{"formula": "Cl/Si(100)-(2×1) with Cl-Si-Si-Cl dimers", "case": "etch step (*Si)2(*SiCl)Si• + CHF3(g) → (*Si)2(*SiCl)SiF + CHF2(g) (the dangling bond taking F from CHF3), 1.18 nm² surface cell", "xc": "r2SCAN+rVV10", "remark": "not checked against measurements", "ΔE_ads prior to reaction (< 0 when bound) [eV]": -0.20, "E(separated products) − E(separated reactants) [eV]": -0.32, "E(adsorbed products) − E(separated reactants) [eV]": -0.47, "desorption energy of the gas-phase product [eV]": 0.15}
{"formula": "α-cristobalite SiO2(101) with 4.9 single silanols per nm²", "case": "reaction O-SiH2I* + H2O → O-SiH2(OH)* + HI (co-reactant's ligand exchange; following O-H* + SiH2I2 → O-SiH2I* + HI; the grafted Si is bonded to one O of the surface), 1.63 nm² cell", "xc": "ωB97M-V//r2SCAN+rVV10 with a CCSD(T) cluster correction", "remark": "not checked against measurements", "adsorption energy of the reactant before it reacts (negative values mean binding) [eV]": -0.65, "energy of reaction between isolated reactants and isolated products [eV]": -0.48, "reaction energy to the adsorbed product state, referenced to the separated reactants, before desorption [eV]": -0.76, "product desorption energy [eV]": 0.27}